At the PBEsol level, hexagonal CaAlPO (#186) shows a lowest optical phonon at the zone centre (negative if imaginary) of 96.61 cm⁻¹, a mean electronic relative permittivity of 6.102, a mean lattice thermal conductivity at 300 K of 11.04 W/(m K), a lattice thermal conductivity across the c axis at 300 K of 12.33 W/(m K), a lattice thermal conductivity along the c axis at 300 K of 8.461 W/(m K) and a mean lattice thermal conductivity at 300 K with a single isotope of each element of 11.16 W/(m K).
At the r2SCAN level, Na2WO2F4 (C2/m) shows a mean distance from the Na site to its 12 nearest neighbours of 2.889 Å.
According to r2SCAN, tetragonal Lu2Hf2O5Se2 (#139) has a lowest optical phonon at the zone centre (negative if imaginary) of 46.60 cm⁻¹, a mean electronic relative permittivity of 5.296, a long-wavelength refractive index (mean over directions) of 2.301 and a birefringence (extraordinary less ordinary index) of -0.102.
According to HSE06+D3, hexagonal YHBr2 (#194) has a calculated band gap of 4.69 eV.
At the vdW-DF-cx level, tetragonal Ba4SbTe2Cl (#139) (remark: without LO-TO splitting) shows a highest zone-center phonon frequency of 119 cm-1.
According to PBEsol, trigonal Cd3SSeTe (#156) (remark: without LO-TO splitting) has a highest zone-center phonon frequency of 208 cm-1.
According to GFN1-xTB (tight binding), cubic CuAg3Br4 (#215) has a hole mass (harmonic mean over directions) of 2.578 m_e, a shear modulus (Hill average) of 6.49 GPa, a Young's modulus (Hill average) of 18.49 GPa, a highest zone-centre vibration of the computed cell of 175.0 cm⁻¹, an energy of mixing from CuBr and AgBr in the F-43m structure of -13.45 meV/atom and a Poisson's ratio (Hill average) of 0.424.
At the HSE06 level, trigonal Li2Ta2SeS3 (#156) (-0.75% uniaxial strain along [1-100]) shows a calculated band gap of 1.10 eV.
According to PBEsol, tetragonal ZrNi5As (#123) has a bulk modulus of 181 GPa.
According to LDA, tetragonal Fe3Co4Ge (#123) has a density of states within about 0.2 eV of the Fermi level of 0.938 states/eV per atom, a spin polarisation near the Fermi level of -59.65 % and a largest spin moment on one atom of 2.768 μB.
According to LAK, tetragonal HfNb2Ru3 (#123) has a calculated band gap of 0.00 eV.
According to PBEsol, trigonal Cd6Be2Se5Te3 (#156) has a lowest optical phonon at the zone centre (negative if imaginary) of 15.98 cm⁻¹.